GLLB-SC predicts that SiPCl in P1 (+0.8% uniaxial deformation along [001]) (remark: doubtful) has an average electron effective mass of 0.99 m0.
r²SCAN gives IrRuGeSi in P4mm (-1% (001) biaxial strain) a V/N of 13.3 Å³ per atom.